Calculated properties

When a two-dimensional structure of SnSTe is calculated with DFT (r2SCAN), the density of states within about 0.2 eV of the Fermi level is 0.676 states/eV per atom.

When tetragonal ordered AuCl0.8Br0.2 [I4/mmm] is calculated with DFT-PBEsol, the density is 9.033 g/cm³, the mean distance to the nearest neighbour is 2.433 Å, the lattice constant a is 4.248 Å, the lattice constant c is 24.58 Å and the mean distance from the Au site to its 6 nearest neighbours is 2.823 Å.

We ran DFT (r2SCAN) on Pt2Pd2GeSi3 [Pm] (at 10 GPa) and found that its longest distance from Pt to its first shell of neighbours is 2.929 Å and its change in volume is -5.107 %.

When monoclinic NaLiMn3O6 [C2] (under uniaxial strain of +3% in the [100] direction) is calculated with PBE+U, the net magnetic moment is 0.5 μB per atom.